Simulation summary

compound  symmetry  functional  remark  mean electron effective mass [electron masses]
Cs2RhF5  No. 123  HSE  doubtful  0.73
CaSiPAs  I212121  GGA-PBEsol  doubtful  0.48
NaIn2ClBr2  No. 139  r²SCAN  -  0.46
YAgSeS  No. 8  WC  -  0.39